First-principles data

Compound, Symmetry, System, Functional, Remark, Result
Sr2Pd4P3, I-4m2, "(100) surface, 6.3 Å film", HSE06, -, "near-Fermi-level density of states (DOS, window half-width ≈ 0.2 eV) 0.340 states/eV per atom"
Cd2ZnS2Te, "P3m1, No. 156", "neutral vacancy on the Cd sublattice (site 1 of 4), 36-atom supercell, referenced to the pure elements", r2SCAN, -, E_f 3.89 eV
HfSnTe2, "P4mm, No. 99", -, rVV10, doubtful: the cell and its end members may not have kept one structure, excess enthalpy over a mechanical mixture of P4/nmm HfTe and P4/nmm SnTe 245.5 meV per atom
ordered Mg0.25Cd0.25Zn0.25Hg0.25S, "I-4, No. 82", -, PBEsol, -, average volume per atom 22.8 Å³/atom